DFT results

We ran PBEsol ΔSCF on r2SCAN+rVV10 geometries on a surface In atom (bonded to 5 O, and to S of the adsorbate; 1.4 Å below the adsorbate-free surface's top heavy atom; one of 2 alike) beside the adsorbed product of the step OH* + H2S → SH* + H2O on hydroxyl-terminated bixbyite In2O3(111) with 3.4 bridging OH groups per square nanometer (surface coverage 0.56 nm⁻²) (remark: its lab check passed, but had no case like this; the product may have lower forms) and found that its core-level In 3d5/2 binding-energy shift (relative to the substrate's own line) is 0.20 eV.
We ran HSE06 ΔSCF on r2SCAN+rVV10 geometries on a surface In atom (bonded to 3 P, and to 2 F of the adsorbate; 2.4 Å below the adsorbate-free surface's top heavy atom) beside reacted ClF3 (split into Cl (on In and P), 2 × F (on In) and F (on P)) on bare InP(110) (coverage 0.68 per nm²) (remark: its lab check passed, but had no case like this; other products may be lower) and found that its core-level In 3d5/2 binding-energy shift (relative to the substrate's own line) is 0.21 eV.